With DFT-r2SCAN, we obtain for hexagonal GdPdP (gadolinium palladium phosphide) (#194) an interband ε2 (3 eV) of 11 and an interband ε2 (5 eV) of 7.8.

With DFT-r2SCAN, we obtain for monoclinic Ti8C2N (#12) a permittivity at 633 nm (ε1) of 3.8 and a permittivity at 633 nm (ε2) of 19.

With r2SCAN+rVV10, we obtain for tetragonal SrCaSn2P2 (strontium calcium tin phosphide) (#99) a wavelength (dip in reflectance) of 410 nm and a reflectance (dip in reflectance) of 30 %.

Calculations on monoclinic Cs5NpS6 (cesium neptunium sulfide) (#12) with r2SCAN+SOC yield a valence spin splitting of 0.00 meV, a valence spin splitting coefficient α of 0.00 eV Å, a conduction spin splitting of 0.00 meV and a conduction spin splitting coefficient α of 0.00 eV Å.

With DFT-r2SCAN, we obtain for monoclinic Yb3TaO6 (ytterbium tantalum oxide) (#12) an energy of formation of -3.38 eV per atom.

Calculations on orthorhombic WMnB2 (tungsten manganese boride) (#38) with DFT-r2SCAN yield a bulk modulus of 277 GPa.

Calculations on orthorhombic Rh-Au-Zn compound RhAuZn4 (#71) with DFT-r2SCAN yield a wavelength (dip in reflectance) of 420 nm and a reflectance (dip in reflectance) of 43 %.

Calculations on hexagonal Sr-Pt-Al compound SrPtAl9 (#194) with DFT-r2SCAN yield an absorption of a small sphere in water (400 to 700 nm) of 8.6 μm²/μm³ and an absorption of a small sphere in water (700 to 1350 nm) of 3.3 μm²/μm³.